Computed values

nickel monoaluminide in Pm-3m, #221, bromine trapped by the aluminum vacancy, Br with 8 Ni and 6 Al neighbors / r2SCAN / lowest of the three local vibrational mode energies of Br (host atoms fixed): 12 meV / ħω_2 of Br in the frozen host (ω_1 ≤ ω_2 ≤ ω_3): 12 meV / highest vibrational mode energy ħω of Br (host atoms fixed): 12 meV